DFT results

When the (110) surface of Rh5InAl4 (P4/mmm) (8.4 Å film) is calculated with DFT (LDA), the density of states N(E) averaged over approximately EF ± 0.2 eV is 0.457 states/eV per atom.
We ran SOGGA on a neutral Hᵢ center in tetragonal HfMg₃Ni₄ (P4/mmm) (32-atom host supercell) and found that its density of states N(E) averaged over approximately EF ± 0.4 eV is 0.584 states/eV per atom.
When Ta2PdAl3 (P63/mmc) is calculated with EAM (force field) (remark: doubtful: it relaxed to a cell whose proportions differ from the given one's by over 8%), the bulk modulus is 134 GPa.
We ran DFT-PBEsol on orthorhombic AsRhTe (Pca2₁) and found that its speed of sound (shear waves, polycrystal) is 3.037 km/s and its ΘD (elastic) is 373.3 K.
When the (010) surface of orthorhombic Hf₆In₅Sb (Cmmm) (19.8 Å thick film) is calculated with mBEEF, the WF is 3.96 eV.
When the (110) surface of tetragonal HfZnZr₄ (P4/mmm) (6.6 Å thick film) is calculated with DFT-HSE06, the density of states N(E) averaged over approximately EF ± 0.2 eV is 1.091 states/eV per atom.
We ran OFR2 on a neutral Va(Hf) center (site 1 of 2) in rhombohedral C₅Hf₂MoZr₂ (R3m) (30-atom host supercell) (remark: doubtful: the cells may differ in a second way, such as a distortion that only some of them made, so their differences needn't come from the stated change) and found that its density of states N(E) averaged over approximately EF ± 0.4 eV is 0.366 states/eV per atom.
We ran DFT (LDA) on monoclinic Cd₂In₃MgSc₆ (C2/m) (remark: doubtful: it includes the strain energy of another functional's geometry) and found that its enthalpy of mixing ΔH_mix from the P4/mmm end members MgSc₂In and CdSc₂In is 0.551 meV/atom.